{"compound": "ordered Al0.125In0.875P0.75As0.25", "space_group": "C2", "method": "PET-MAD-S 1.6+D3(BJ) (machine-learned potential)", "volume [Å³/atom]": 25.3}